Computed values

According to r2SCAN meta-GGA, CsY₃ThNi₃C₉ (Pmn2₁) has a shear modulus μ of 40 GPa and a Young modulus of 106 GPa.

According to r2SCAN meta-GGA, MnB (I41/amd) has a shear modulus μ of 199 GPa and a Young modulus of 472 GPa.

According to r2SCAN meta-GGA, KLaO2 (R-3m) has a shear modulus μ of 39 GPa and a Young modulus of 98 GPa.

According to r2SCAN meta-GGA, Nb2CS MAX phase (P63/mmc) has a shear modulus μ of 99 GPa and a Young modulus of 254 GPa.

At the r2SCAN meta-GGA level, ThHf₆ZrO₁₆ (P-42m) shows a shear modulus μ of 32 GPa and a Young modulus of 90 GPa.

According to r2SCAN meta-GGA, DyCo2SiB (P4/mmm) has a shear modulus μ of 110 GPa and a Young modulus of 265 GPa.

At the r2SCAN meta-GGA level, Hf2AlN (R-3m) shows a shear modulus μ of 96 GPa and a Young modulus of 240 GPa.

At the r2SCAN meta-GGA level, Cd₂In₃Sn₃O₁₂ (R3) shows a shear modulus μ of 57 GPa and a Young modulus of 153 GPa.